Computed values

Q: What does PBEsol give for the (010) face of Ba2HgO2Br2 in C2/m (8.5 Å slab)?
A: The E_surf is 0.44 J m-2.